Simulation summary

B2 AgSc, biaxially strained by -1% in the (001) plane by DFT-PBEsol (remark: without LO-TO splitting) -> top optical phonon 170 cm-1